Calculated properties

- Sr4Ca11MgO16 (I4/mmm), (001) face: DFT (r2SCAN) surface energy σ 0.64 J m⁻²
- Hf3NiSi3 (C2/m), (113) surface, no spin: DFT (r2SCAN) surface energy σ 2.03 J m⁻²
- LiSmW2O8 (I-4), (114) surface: DFT (r2SCAN) (remark: perhaps lowered by a distortion) surface energy σ 0.66 J m⁻²
- Pd8Se (I4/mmm), (301) face: DFT (r2SCAN) surface energy σ 1.16 J m⁻²